Compound  Theory  Remark  Result  measured
Fm-3m MnO(100) on F-43m CuI(110), fit 2  r2SCAN+rVV10  -  work of separation 0.299 J/m²; shortest distance across 3.22 Å; interface dipole 0.237 eV  -
ScPdSb(110) covered by La2Hf2O7(110)  r2SCAN+rVV10 with HSE06 band edges  -  valence offset (film less substrate) -3.91 eV; conduction offset (film less substrate) 1.60 eV  -
ScPt3(111)/AlGaN2(100) [wurtzite (11-20)] junction  r2SCAN+rVV10  this method failed a lab check: work of separation  work of separation 2.51 J/m²  -
WSe2(0001) covered by Sb2Te2Se(0001)  r2SCAN+rVV10 with HSE06 band edges  -  valence offset (film less substrate) 0.272 eV; conduction offset (film less substrate) -0.937 eV  -
Pt(110)/B6As(01-12) junction  r2SCAN+rVV10  -  shortest distance across 2.06 Å; interface dipole 0.326 eV  -
InGaSb2(112) [zincblende (110)] covered by Cu2SiS3(010), coincidence cell 2  r2SCAN+rVV10 with HSE06 band edges  -  valence offset (film less substrate) -0.899 eV; conduction offset (film less substrate) 1.49 eV  -
Y5Si3(10-10)/Ni3Sn4(001) junction  r2SCAN+rVV10  -  work of separation 2.43 J/m²; shortest distance across 2.41 Å; contact potential -1.44 eV  -
Pm-3m BaSnO3(100) on P4/nmm LaOBr(001)  r2SCAN+rVV10 with HSE06 band edges  -  valence offset (film less substrate) 1.87 eV; conduction offset (film less substrate) -0.574 eV  -
SiC(110) (F-43m) covered by cubic GaN(110)  r2SCAN+rVV10 with HSE06 band edges  -  valence offset (film less substrate) -0.872 eV; conduction offset (film less substrate) -0.0918 eV  the interface of SiC with GaN: valence band offset = 1.02 eV (in size, on 6H-SiC, type-II), conduction band offset = 0.62 eV (in size, on 6H-SiC, type-II)
WSe2(0001) covered by Na2S5(110)  r2SCAN+rVV10 with HSE06 band edges  -  valence offset (film less substrate) -0.173 eV; conduction offset (film less substrate) 1.19 eV  -
AlGaAs (Al content 68.75%)/In0.1875Al0.5625Ga0.25As heterojunction, coherently strained to (110)-oriented GaAs0.5625P0.4375  HSE06 + spin-orbit coupling  -  electron barrier from the first layer into the second -0.144 eV; hole barrier from the first layer into the second -0.175 eV; calculated first layer's gap 1.71 eV; calculated second layer's gap 1.39 eV  -
AlN(10-10) covered by Ca3SnO(100)  r2SCAN+rVV10 with HSE06 band edges  -  valence offset (film less substrate) 3.94 eV; conduction offset (film less substrate) -1.46 eV  -